| Formula | Symmetry | System | Theory | Result |
|---|---|---|---|---|
| wurtzite GaN | P63mc | S-C pair (SN–CN) | HSE06 | total magnetization for charge state q = +1 1 μ_B; total magnetization for charge state q = 0 0 μ_B |
| (0 0 1) Ni2Ba2ClF7 surface | P21/m | outermost layer Cl, subsurface Ba | r2SCAN+U | magnetic moment within the atomic spheres of the uppermost Ni atoms 1.70 μ_B |